A substitutional phosphorus impurity at the nitrogen site (next to 4 Hf and 2 Ti) in ordered Hf0.75Ti0.25N in I4/mmm (1 in 16) was studied in DFT (PBE), where its density of states within about 0.4 eV of the Fermi energy equals 0.376 states/eV per atom.